[r²SCAN] Nb6VAl in Pm-3: elastic constant (C11) = 276 GPa, elastic constant (C12) = 114 GPa, elastic constant (C44) = 58.4 GPa